{"compound": "rhombohedral BaSiO3", "space_group": "#166", "system": "uniaxial strain ∥ [1-100]: -3%", "method": "r²SCAN+D4", "remark": "without LO-TO splitting", "highest optical phonon frequency at Γ [1/cm]": 818}
{"compound": "rhombohedral ordered In0.6Ga0.2Al0.2P", "space_group": "#160", "method": "PET-OMAD-S (machine-learned potential)", "remark": "without LO-TO splitting", "highest optical phonon frequency at Γ [1/cm]": 430}
{"compound": "orthorhombic Zr2TaRu6Al3", "space_group": "#65", "method": "PET-OMAD-S (machine-learned potential)", "remark": "without LO-TO splitting", "highest optical phonon frequency at Γ [1/cm]": 365}
{"compound": "tetragonal ZrAuCd2", "space_group": "#123", "system": "in the ZrAuIn2 lattice", "method": "PET-OMat-S (machine-learned potential)", "remark": "without LO-TO splitting", "highest optical phonon frequency at Γ [1/cm]": 182}
{"compound": "tetragonal Li4TiS4", "space_group": "#121", "method": "SevenNet-l3i5 (machine-learned potential)", "remark": "without LO-TO splitting", "highest optical phonon frequency at Γ [1/cm]": 486}
{"compound": "orthorhombic Ti3Ir", "space_group": "#71", "method": "HSE06", "remark": "without LO-TO splitting", "highest optical phonon frequency at Γ [1/cm]": 301}
{"compound": "orthorhombic CoB", "space_group": "#62", "system": "+4.5% [001]/[010] shear strain", "method": "HISS", "remark": "without LO-TO splitting", "highest optical phonon frequency at Γ [1/cm]": 761}
{"compound": "trigonal TiWC", "space_group": "#157", "method": "PBEsol", "remark": "without LO-TO splitting", "highest optical phonon frequency at Γ [1/cm]": 723}